Within PBEsol, V_Sb^{0} (site 2 of 2) in Mg3Sb2P4 (P-43m, #215) (36-atom host supercell, chemical potentials taken from the elemental phases) is found to have a defect formation energy of 0.30 eV.
V_O^{0} (3-fold site) in SnHf3O8 (P-43m, #215) (24-atom host supercell, chemical potentials taken from the elemental phases) was studied in SevenNet-0+D3(BJ) (machine-learned potential), where its defect formation energy equals 4.63 eV.
V_Sb^{0} (site 3 of 3) in Ga2In2AsSb3 (P1, #1) (32-atom host supercell, chemical potentials taken from the elemental phases) was studied in r2SCAN+D4 (remark: doubtful: it includes the strain energy of another functional's geometry), where its defect formation energy equals 2.87 eV.
V_Cu^{0} in khatyrkite (CuAl2) (Al-rich case, periodic cell with 24 atoms) was studied in r²SCAN, where its defect formation energy equals 0.68 eV.
Within r²SCAN, a neutral Cd vacancy in BeCdSi2P4 (I-4) (32-atom cell, from the pure elements) (remark: doubtful: it includes the strain energy of another functional's geometry) is found to have a defect formation energy of 3.00 eV.
Pt_Zr^{0} (site 1 of 3) in PtZr3S4Te4 (Pm, #6) (24-atom host supercell, chemical potentials taken from the elemental phases) was studied in rVV10, where its defect formation energy equals 3.11 eV.
Si_Te^{0} in chromium silicon telluride (R-3, #148) (30-atom host supercell, chemical potentials taken from the elemental phases) was studied in LDA (remark: doubtful: it includes the strain energy of another functional's geometry), where its defect formation energy equals 1.94 eV.
Within PET-MAD-S 1.6 (machine-learned potential), a neutral Au vacancy in YAuPb (F-43m) (24-atom cell, from the pure elements) is found to have a defect formation energy of 1.21 eV.
A neutral O interstitial in ZrTe2 (P-3m1) (27-atom cell, Te-rich) was studied in SevenNet-l3i5 (machine-learned potential) (remark: doubtful: it includes the strain energy of another functional's geometry), where its defect formation energy equals -1.67 eV.
A neutral Te vacancy (next to 4 Te and 2 Y) in a sheet of LaYTe6 (32-atom cell, from the pure elements) was studied in PBEsol (remark: doubtful), where its defect formation energy equals 0.71 eV.
Within r²SCAN, V_Sb^{0} (next to 1 Ga and 3 In) in GaInPSb (R3m, #160) (32-atom host supercell, chemical potentials taken from the elemental phases) (remark: doubtful) is found to have a defect formation energy of 1.58 eV.
V_N^{0} in tungsten mononitride (P3m1, #156) (N-rich case, periodic cell with 36 atoms) was studied in LDA (remark: doubtful: it includes the strain energy of another functional's geometry), where its defect formation energy equals 2.83 eV.